DFT results

We ran PBEsol on PdNiGe2 in Pmc21 and found that its unit-cell parameter a is 3.495 Å, its unit-cell edge length b is 6.002 Å, its lattice parameter c is 5.520 Å, its density ρ is 8.902 g/cm³, its mean NN distance is 2.392 Å and its shortest interatomic distance d_min is 2.366 Å.
We ran MACE-MPA-0 (machine-learned potential) on a (10-10)-oriented trigonal AlGa5N6 surface in P31m (14.4 Å thin film) and found that its surface formation energy is 1.58 J/m^2.
We ran Stillinger-Weber (force field) on Zn4SeS2Te in Amm2 and found that its atomic volume is 22.9 A^3/atom.
We ran r²SCAN+D3(BJ) on Al2In2PAs3 in Pmm2 (remark: doubtful: it includes the strain energy of another functional's geometry) and found that its mixing enthalpy with respect to Pmm2 In4PAs3 and Pmm2 Al4PAs3 is 11.75 meV/atom.
We ran BLYP on orthorhombic ZnMnK4Te4 in I222 (remark: doubtful: it includes the strain energy of another functional's geometry) and found that its ΔHf is -0.93 eV per atom.
When a (11-20)-oriented rhombohedral Si2CGe surface in R3m (3.5 Å thin film) is calculated with revPBE, the VBM depth below vacuum is 4.61 eV.
We ran PBE on a (11-20)-oriented trigonal TiSi3C4 surface in P3m1 (6.3 Å thin film) and found that its calculated minimum vertical band gap is 1.046 eV.
When a neutral In vacancy (site 2 of 2) in rhombohedral GaIn2Sc2N5 in R3m (supercell size: 30 atoms, reference: pure elements) is calculated with PBEsol, the formation energy E_f is 4.51 eV.
When Nb substituting for Ru in ZrRuO4 in Cmmm (1 in 4) is calculated with PBE, the ΔE_sub is -5.54 eV.
We ran LDA on tetragonal PbGe3Se4 in I4/mmm (remark: doubtful: the cell and its end members may not have kept one structure) and found that its mixing enthalpy with respect to I4/mmm PbSe and I4/mmm GeSe is 51.38 meV/atom.
We ran LDA on a (0 0 1)-oriented tetragonal LaC2 surface (9.8 Å thin film) and found that its electronic DOS in a window of about ±0.2 eV centered on the Fermi energy is 0.401 states/eV per atom.
We ran PBE on cubic La3Ca in Pm-3m and found that its electronic DOS in a window of about ±0.4 eV centered on the Fermi energy is 1.679 states/eV per atom, its orientationally averaged unscreened plasma frequency is 4.129 eV, its ρ0λ averaged over transport directions is 11.72 10⁻¹⁶ Ω m² and its enthalpy of mixing ΔH_mix with respect to pure Fm-3m calcium and Fm-3m lanthanum is 57.65 meV/atom.
We ran PW91 on As substituting for Se in a sheet of VSe2 (4.17% As) (remark: doubtful) and found that its electron work function is 5.25 eV.
We ran HSE06 on a (1 1 0) slab of hawleyite (CdS) (16.7 Å thin film) and found that its calculated band-gap energy is 2.36 eV. Experimentally, bulk CdS (zincblende, F-43m) has a band gap of 2.46 eV (300 K, direct).
We ran PBE on the (010) surface of VSi in Amm2 (10.5 Å film) and found that its electronic DOS in a window of about ±0.2 eV centered on the Fermi energy is 0.692 states/eV per atom.
When trigonal Mg2PCl in P3m1 is calculated with PBE, the atomic volume is 22.0 A^3/atom.
When the (001) surface of orthorhombic PtSi in Pnma (6.0 Å film) is calculated with r2SCAN, the electron work function is 4.82 eV. In experiments on PtSi (Pnma), the work function is 5.4 eV (300 K).
We ran PBEsol on orthorhombic TiZrPbSnO6 in Pmm2 and found that its hole effective mass mh* harmonically averaged over directions is 0.480 m_e and its highest zone-center phonon frequency of the computed cell is 760.8 cm^-1.
We ran PBEsol on a (11-20)-oriented hexagonal RhTi surface in P-6m2 (5.7 Å thin film) and found that its mean NN distance is 2.580 Å, its height difference between the highest and lowest nuclei in the film is 4.339 Å and its shortest interatomic distance d_min is 2.561 Å.
When a (0 0 1)-oriented rutile TiO2 surface in P42/mnm (7.4 Å thin film) is calculated with HSE06, the calculated minimum vertical band gap is 3.222 eV. Measurements on bulk TiO2 (rutile, P42/mnm) find a smallest direct gap of 3.2 eV.
When Cs2CrFeCl6 in C2/m is calculated with vdW-DF (remark: doubtful: it includes the strain energy of another functional's geometry), the ΔHf is -1.67 eV per atom.
We ran r2SCAN on the (11-20) surface of InGaAsSb in P3m1 (6.4 Å film) (remark: doubtful: it includes the strain energy of another functional's geometry) and found that its surface formation energy is 0.37 J/m^2.
We ran PBEsol on monoclinic ordered CdSe0.25Te0.75 in Cm and found that its calculated minimum vertical band gap is 0.320 eV.
When a W dopant on a Mo site in hexagonal MoNbSe4 in P-6m2 (substituted fraction x = 1/4) is calculated with PBE, the electronic DOS in a window of about ±0.4 eV centered on the Fermi energy is 0.403 states/eV per atom.